Within DFT-PBEsol, randomly placed Zn atoms on Ta sites in Ta (Im-3m) (6.0 per 100 lattice sites) is found to have a minimum Zn–Zn nearest-neighbor distance of 2.71 Å, a shortest Zn–Ta distance of 2.74 Å and a minimum Ta–Ta nearest-neighbor distance of 2.75 Å.